DFT results

## Ti<sub>2</sub>CrMoAl<sub>12</sub> in P4/mmm, uniaxial strain ∥ [100]: +2.25%
DFT-r2SCAN results
magnetic moment: 0.13 μ_B/atom